{"formula": "Al8As7P", "sg": "P3m1", "xc": "GFN1-xTB (tight binding)", "volume [Å³/atom]": 21.6}